Calculations on the zirconium cobalt germanide Zr<sub>2</sub>CoGe [#11] with r2SCAN (remark: metallic, and in good metals electrons carry most of the heat) yield a bulk-to-shear modulus ratio of 2.21, a longitudinal sound velocity v<sub>L</sub> of 5.36 km s⁻¹, a shear-wave speed c<sub>s</sub> of 2.85 km s⁻¹, a v<sub>m</sub> of 3.18 km s⁻¹, a θ<sub>D</sub> of 362 K and a lower limit of lattice thermal conductivity of 0.90 W m⁻¹ K⁻¹. With r2SCAN, we obtain for the dysprosium yttrium nitride DyY<sub>3</sub>N<sub>4</sub> [#221] (remark: 4f levels left out) a calculated band gap of 0.53 eV.